Computed values

| Compound | Functional | Remark | Reaction energy relative to isolated adsorbed species, without coadsorbate interactions [eV] |
|---|---|---|---|
| CH3CHOH* → CH3CHO* + H* on Ru(0001) | rev-vdW-DF2 | not checked against measurements | -0.52 |